Simulation summary

Compound  Symmetry  Functional  Bulk modulus B$_0$ [GPa]
Sc$_3$Ti$_5$N$_8$  #166  r2SCAN  264
Sr$_6$Ca$_2$MgTe$_9$  #164  r2SCAN  37
Cu$_2$(NH$_3$)$_4$SO$_4$  #122  r2SCAN+U  27
YGaAl  #194  PBEsol  79
Al$_3$NbO$_6$  #194  r2SCAN+rVV10  245
CdO2  Pnnm  r2SCAN  125
LaMnGeO5  Pbam  r2SCAN+U  159
Dy$_6$H$_8$S$_5$  #166  r2SCAN+rVV10  101
V$_2$MoN$_3$  #187  r2SCAN  359
LiCo$_4$AlO$_8$  #216  r2SCAN+U  209
BeGeN2  I-42d  r2SCAN  209
PbPoTe  #69  r2SCAN+rVV10  41